DD-r2SCAN predicts that interstitial H next to interstitial O in bixbyite In2O3 in Ia-3 (net spin 1 μB at charge +2 and 0 μB at charge +1, in a metastable form at charge +2) (remark: the pair isn't bound at some charges; from an extrapolated curve; such values missed their lab check) has an energy released on relaxing charge state +2 from the equilibrium geometry of charge state +1 to its own of 1.24 eV and a dimensionless Huang–Rhys coupling constant S for the defect relaxing in charge state +2 from its charge +1 geometry of 33.
DD-r2SCAN gives substitutional mercury (Hg_Ge) in germanium (lowest formation energy configuration for each q) a (-/2-) CTL above the VBM of 0.30 eV, a pressure coefficient of the energy separation from the VBM up to the (-1/-2) level of 10 meV/GPa and a pressure coefficient of the (-1/-2) transition level relative to the conduction band, as depth below the CBM of 38 meV/GPa. As measured, Ge (Fd-3m) has a defect level above the valence band of 0.087 eV (for Hg, double acceptor, first level).
ωB97M-V//ωB97X-D3(BJ) gives the gas-phase dissociation MnCp(CO)(NH3)⁺ → Mn(CO)(NH3) + Cp⁺ (remark: not checked against measurements; a ground state's spin is unsure; spin-contaminated) a dissociation energy (T = 0 K) of 6.29 eV.
HSE06 gives Ga vacancy near the interface of coherently strained Al0.25Ga0.75N on GaN(0001) (Al0.25Ga0.75N side of interface 2, which is the N-polar (000-1) face of GaN, 6.1 Å in, 4 N nearest neighbours) (remark: one site in one model; this method missed its lab check) a position of the vertical 0 → -1 level above the top of the valence band of GaN of 1.91 eV, a lattice relaxation energy following the vertical 0 → -1 transition of 0.59 eV, a position of the vertical -1 → 0 level above the top of the valence band of GaN of 0.78 eV, a lattice relaxation energy following the vertical -1 → 0 transition of 0.54 eV and a total mass-weighted displacement, 0/-1 of 2.0 amu^½ Å.
DD-PBE0 on HSE06 geometries predicts that a complex of substitutional oxygen and a carbon vacancy (O_C–V_C) in cubic diamond (carbon) (charge +1, spin 1/2, about Cs symmetry, nucleus: C with 4 C at 1.54 to 1.56 Å, 4.4 Å from the atom with the most spin) (remark: may be spin-contaminated) has a ¹³C Fermi contact term a of -17.2 MHz, an axial component b of the carbon-13 hyperfine tensor (A∥ = a + 2b) of -3.10 MHz and a local spin population from Voronoi analysis of -0.025 electrons.
ωB97M-V//r2SCAN+rVV10 predicts that the ligand transfer O* + TaF5 → O-TaF4* + F*, which hands F to a top Si atom (originally bonded to 4 O) on amorphous SiO2 with a free OH coverage of 1.4 per nm² (simulation cell with a 1.45 nm² cross-section parallel to the surface) (remark: not checked against measurements; one patch of a glass that a learned potential made; other bonds change too; the site is in a strained three-membered ring; the surface is metastable, as it has a lower form) has a reaction energy from the separated reactants to the product of -2.26 eV.
one-shot HSE06 on r2SCAN+rVV10 orbitals and geometries predicts that an unsupported 6-cation-layer (111) slab cleaved from ferroelectric o-ZrO2 (Pca21) (polar axis c, with 1 × (OH⁻ added on the positive face and H⁺ added on the negative face), doped with 1 Ge for Zr per 46 Å² cell, dopants in the middle layers) (remark: not checked against measurements) has a solution energy E_sol of Ge from rutile-type GeO2, with release of monoclinic ZrO2 of 1.080 eV per Ge.
r2SCAN+rVV10 gives the ligand transfer F* + AlH(CH3)2 → H* + AlF(CH3)2, which hands H to a top Zr atom (originally bonded to 5 F and 3 O) on fluorinated m-ZrO2(-111) with 18.0 F/nm² (simulation cell with a 1.33 nm² cross-section parallel to the surface) (remark: this method missed its lab check on barriers; a higher saddle may lie on the way; a lower path may exist; the product has a lower form; the saddle may be that of another motion; the starting site has a lower form; the surface is metastable, as it has a lower form) an overall activation barrier including product desorption (maximum energy increase from any state to a subsequent one) of 2.47 eV.